Computed values

At the GGA-PBEsol level, rhombohedral UGd6O12 shows a mean atomic volume of 14.4 Å3/atom.

According to rev-vdW-DF2, CSe2 (P4_2/mnm, #136) (remark: doubtful) has a me* of 1.02 mₑ.